[r²SCAN+rVV10//rev-vdW-DF2] C2H5 adsorbed on the Co/Si-terminated CoSi2(110) surface (remark: the same calculation in rev-vdW-DF2 missed its lab check): formation energy relative to CH4(g) and H2(g) = 0.85 eV
[rev-vdW-DF2] Rh(CH2CHCHCH2)* on Rh(111) (remark: this method missed its lab check): ΔEf (vs. Rh(s), CH4(g), H2(g)) = 3.87 eV